Computed values

Crystal; Space group; Method; D_calc [g/cc]; E_hull (compound itself excluded from the hull) [meV atom⁻¹]; Cohesive energy [eV per atom]; D(E_F) [per eV per atom]
Li5HgBi; R3m; r²SCAN; 5.73; 43; 1.98; 0.15